Calculated properties

TiN (100), bare, hydridodimethylaluminium adsorbed on a full inhibitor layer of aniline (bound by aniline → C6H6N* + ½ H2; 4.5 per nm²), 1.78 nm² cell; r²SCAN+rVV10; shortest distance from the molecule's Al to an inhibitor's C 2.48 Å; height of the precursor's Al above the undisturbed layer's top heavy atom 2.0 Å; net Bader charge of the adsorbed molecule -0.01 e